Compound; Space group; System; Functional; Result
calcium bismuth oxide (Ca2Bi2O7); Imma; Bi-site Zr (Zr_Bi) (site 1 of 2), 1/8 substitution; HSE06; "theoretical widest gap near the Fermi level 1.125 eV; theoretical gap between filled and empty levels 0.542 eV; net spin moment of the cell 1 μB; largest spin moment on one atom 0.414 μB"
SnSrSeTe; Pmm2; neutral Sn on the Te site (Sn_Te), 32-atom simulation cell; r2SCAN; "mean outward shift of the defect site's first shell of neighbours -0.006 Å; largest shift of a host atom 0.179 Å"